First-principles data

- Li16Mn7WTe8O48 [P1]: r²SCAN+U V/N 10 Å³/atom